Simulation summary

* Si2C2H3Cl5 (P-1): DFT (r2SCAN) net spin moment 0.00 μB per atom
* Ni2Ga2Si (P-3m1): DFT (r2SCAN) net spin moment 0.00 μB per atom
* calcium vanadium oxide (Ca₂VO₃) (C2/m): r²SCAN+U net spin moment 0.00 μB per atom
* Cr23C6-type Fe₂₃B₆: DFT (r2SCAN) net spin moment 1.98 μB per atom
* half-Heusler ZrRhSb: r²SCANh net spin moment 0.00 μB per atom
* magnesium chromium arsenide (MgCrAs) (Amm2): DFT (r2SCAN) net spin moment 0.00 μB per atom
* zirconium tungsten oxide (ZrWO₄) (P2/c): DFT (r2SCAN) net spin moment 0.00 μB per atom
* titanium aluminum antimonide (Ti₄AlSb₂) (I4/mcm): DFT (r2SCAN) (remark: the magnetic order is undecided) net spin moment 0.53 μB per atom
* cerium iron boride (CeFe₃B₂) (Cmmm): DFT (r2SCAN) net spin moment 0.45 μB per atom
* sodium antimonide (NaSb) (P2₁/c): DFT (r2SCAN) net spin moment 0.00 μB per atom
* Sc3AlC2 (P63/mmc): DFT (r2SCAN) (remark: the magnetic order is undecided) net spin moment 0.17 μB per atom
* K₂HgGeTe₄ (I-42m): r²SCAN+rVV10 net spin moment 0.00 μB per atom
* SiTe (R-3m): r²SCAN+rVV10 net spin moment 0.00 μB per atom
* lutetium beryllium silicide (Lu₂BeSi) (P2₁/m): DFT (r2SCAN) net spin moment 0.12 μB per atom
* magnesium hafnium nitride (MgHfN₂) (I4₁/amd): DFT (r2SCAN) net spin moment 0.00 μB per atom
* Mn₃Co₃Ga₂ intermetallic (Pmmm): DFT (r2SCAN) (remark: the magnetic order is undecided) net spin moment 1.92 μB per atom
* Cu2MnI4 (I-42m): r²SCAN+U net spin moment 0.00 μB per atom
* A15 V₃Ir: DFT (r2SCAN) net spin moment 0.00 μB per atom
* TeO3 (R-3c): r²SCAN+rVV10 net spin moment 0.00 μB per atom
* yttrium scandium oxide (Y₃ScO₆) (Ia-3): DFT (r2SCAN) net spin moment 0.00 μB per atom
* L12 Mn3Ge (Pm-3m): DFT (r2SCAN) net spin moment 0.00 μB per atom [expt.: Mn3Ge (D0_22, I4/mmm): saturation moment per atom = 0.23 μB (298 K, composition Mn3.4Ge)]
* Ba2NpMoO6 (I4/m): r²SCAN+U net spin moment 0.00 μB per atom
* Cs₂AsTe₃ (P2₁/c): hybrid DFT (HSE06) net spin moment 0.00 μB per atom
* potassium gold arsenide (K₃Au₃As₂) (R-3m): r²SCAN+rVV10 net spin moment 0.00 μB per atom
* Hf₅CoSn₃ intermetallic (P6₃/mcm): DFT (r2SCAN) net spin moment 0.08 μB per atom
* Fe₃CoGa intermetallic (R-3m): DFT (r2SCAN) net spin moment 1.84 μB per atom
* Cu2NiTeO6 (Ibca): r²SCAN+U net spin moment 0.00 μB per atom
* MnPd₆Bi intermetallic (P4/mmm): DFT (r2SCAN) (remark: the magnetic order is undecided) net spin moment 0.61 μB per atom
* Ti₂TaMo₂ intermetallic (I4/mmm): r²SCAN+rVV10 (remark: the magnetic order is undecided) net spin moment 0.16 μB per atom
* sulvanite-type Cu₃NbS₄: r²SCAN+rVV10 net spin moment 0.00 μB per atom
* holmium aluminum carbide (Ho₃AlC₃) (Pnma): DFT (r2SCAN) (remark: 4f moments left out) net spin moment 0.00 μB per atom
* TlFe(BO₃)₂ (R-3): DFT (r2SCAN) net spin moment 0.00 μB per atom